{"formula": "K2Cu2Cd(CN)6", "sg": "C2/m", "xc": "PBEsol, on the structure from r2SCAN, of the electrons alone", "refractive index in PBEsol": 1.680, "birefringence in PBEsol": 0.267}
{"formula": "AsCl3", "sg": "P212121", "xc": "PBEsol, on the structure from r2SCAN+D4, of the electrons alone", "refractive index in PBEsol": 1.782, "birefringence in PBEsol": 0.090}
{"formula": "AsClF6", "sg": "P1", "xc": "PBEsol, on the structure from r2SCAN+D4, of the electrons alone", "refractive index in PBEsol": 1.442, "birefringence in PBEsol": 0.144}
{"formula": "potassium nitride KN3", "sg": "P4/mmm", "xc": "PBEsol, on the structure from r2SCAN+rVV10, of the electrons alone", "refractive index in PBEsol": 1.580, "birefringence in PBEsol": 0.421, "measured": "KN3 (I4/mcm): size of the birefringence 0.14 (at 589 nm, approximate value)"}